Compound  Symmetry  System  Functional  Remark  Result
Fe4AlSi3  P4/mmm  Sn substituting for Al, 1 in 4  HSE06 hybrid DFT  -  mean density of states in a window of roughly ±0.4 eV centred on E_F 0.123 states/eV per atom
LaPd4Zn8  C2/m  gallium replacing zinc (14-fold site), 1 out of 16  HSE06 hybrid DFT  -  substitution energy -0.29 eV
Ba6Au3Cu9ZnAs11  C222  -  GGA-PBEsol  -  mean density of states in a window of roughly ±0.4 eV centred on E_F 0.340 states/eV per atom
Ba2N2At  C2/c  -  r2SCAN meta-GGA  -  mean density of states in a window of roughly ±0.2 eV centred on E_F 0.450 states/eV per atom
D024 TiPt3  P63/mmc  -  WC  -  mean density of states in a window of roughly ±0.4 eV centred on E_F 0.546 states/eV per atom
GdCo2B2  -  (101)-oriented film, about 10 Å thick, with iridium in place of the outermost cobalt  GGA-PBEsol  -  mean nearest-neighbour distance 2.154 Å; thickness t measured between outermost atomic centres 8.790 Å; shortest interatomic distance between a substituted site and the remainder of the film 1.991 Å
CaNiAsN  P4/nmm  -  v2-sregTM  -  mean density of states in a window of roughly ±0.4 eV centred on E_F 0.374 states/eV per atom
ScMn2Al5  I4/mmm  -  r2SCAN meta-GGA  -  mean density of states in a window of roughly ±0.2 eV centred on E_F 0.432 states/eV per atom; spin polarisation of the electronic states near the Fermi level -23.21 %; max. atomic spin moment m_s 3.171 Bohr magnetons
ordered In0.6Al0.4As0.4Sb0.6  Cm  mercury replacing aluminum (site 2 of 2), 1 out of 6  GGA-PBEsol  -  substitution energy 0.55 eV
Cs2HfBrI5  I4mm  neutral hafnium interstitial, supercell of 36 atoms  DD-r2SCANH  doubtful  computed largest spacing between adjacent energy levels near the Fermi level 1.206 eV; computed electronic gap between occupied and empty levels 1.206 eV
TiF3  Pm-3m  Cl substituting for F, 1 in 24  DFT-LDA  -  mean density of states in a window of roughly ±0.4 eV centred on E_F 0.607 states/eV per atom; spin polarisation of the electronic states near the Fermi level 81.99 %; total spin moment m_s of the cell 8.002 Bohr magnetons; max. atomic spin moment m_s 0.886 Bohr magnetons
Y6GaBi2  P-62m  -  r2SCAN+D3(BJ)-ATM  -  mean density of states in a window of roughly ±0.4 eV centred on E_F 1.240 states/eV per atom
(11-20)-oriented Hf2CSe surface  P63/mmc  5.1 Å thick film  r2SCAN meta-GGA  -  electron work function 3.76 eV
(110)-oriented Al2SiS surface  I-42d  7.8 Å thick film  r2SCAN+D4  -  CBM depth below vacuum 4.27 eV
Cs3AgF4  Immm  -  HSE06 hybrid DFT  -  formation energy per atom -2.29 eV/atom
(111)-oriented Ti3In surface  Pm-3m  11.9 Å thick film  vdW-DF3-opt2  -  mean density of states in a window of roughly ±0.2 eV centred on E_F 1.611 states/eV per atom
Hf4CuSi  P4/mcc  neutral oxygen interstitial, supercell of 24 atoms  GGA-PBEsol  -  mean density of states in a window of roughly ±0.4 eV centred on E_F 0.835 states/eV per atom
BaSr2In3Sn3H3  R3  -  RPA@r2SCAN  -  formation energy per atom -0.46 eV/atom
ordered Ta0.75Nb0.25Co2  Imm2  -  r2SCAN meta-GGA  doubtful  formation energy per atom -0.11 eV/atom
InAl2P2As  P63mc  -  GGA-PBEsol  -  shear sound speed (polycrystalline) 3.136 km s⁻¹; Debye temperature from elastic constants 367.4 K
Nb2MoReSe8  Pmm2  indium replacing molybdenum, 1 out of 4  r2SCAN+rVV10  -  mean density of states in a window of roughly ±0.4 eV centred on E_F 0.438 states/eV per atom
ordered PbSe0.5Te0.5  R3m  -  SOGGA  -  cell volume per atom 30.9 Å³/atom
Ti5AuIn4  P4/mmm  (101) surface, 11.7 Å film  PET-MAD-S 1.6 (machine-learned potential)  -  surface energy σ 1.62 J/m2
CaTiNbIr2  I-4m2  neutral vacant niobium site, 25-atom supercell, elemental reference states  r2SCAN meta-GGA  -  energy of formation 3.08 eV